amorphous In-Ga-Zn oxide (In:Ga:Zn = 1:3:6), O atom (neighbours Zn at 1.93 Å (which has 4 O), Zn at 1.97 Å (4 O), Zn at 1.98 Å (3 O), Zn at 2.01 Å (3 O); 1.94 Å from the defect) at an O vacancy holding one H (charge -1; as H on metal; the missing O was bonded to 1 Ga and 3 Zn; nearest metals Zn at 1.4 Å, Zn at 1.4 Å, Zn at 1.6 Å, Zn at 3.4 Å and Zn at 3.4 Å) by r2SCAN (remark: not checked against measurements; a learned potential made the glass; metals trap two of the electrons, and in HSE06 such forms are almost never as stable as charge +1; without the cell's charged background, about 0.2 eV higher per unit of positive charge; with the core hole its sign may differ) => O 1s BE shift (initial state only) vs. mean O BE of the defect-free film -0.80 eV, defect-induced initial-state shift in the O 1s binding energy of the same atom -0.90 eV